Computed values

Within HISS, a (001)-oriented surface of Sc₃GeTe₂ (space group Fddd) (18.0 Å thin film) is found to have a WF of 3.62 eV.

Within DFT (r2SCAN), a (010)-oriented surface of In₃ZrHf₂ (space group Cmmm) (13.1 Å thin film) is found to have a WF of 3.96 eV.

Within PBEsol+SOC, a (0001)-oriented surface of CoIr₄ (space group R-3m) (10.8 Å thin film) is found to have a WF of 5.58 eV.

A free-standing 2D crystal of TaZr₂S₆ (space group C2/m) (2-layer stack) was studied in r2SCAN+D3(BJ) (remark: doubtful), where its WF equals 5.33 eV.

A (11-20)-oriented surface of Pt₆Ba₂GeAs (space group R-3m) (10.0 Å thin film) was studied in DFT (r2SCAN), where its WF equals 4.26 eV.

Within DFT (r2SCAN), a (100)-oriented surface of In₄PAs₂Sb (space group I-42m) (15.4 Å thin film) (remark: doubtful) is found to have a WF of 4.57 eV.

A (100)-oriented surface of Bi₂AuCa (space group P4/nmm) (11.7 Å thin film) was studied in DFT (LDA), where its WF equals 4.05 eV.

A (10-10)-oriented surface of GaPd₂Ba (space group P6₃/mmc) (3.8 Å thin film) was studied in hybrid DFT (HSE06), where its WF equals 2.67 eV.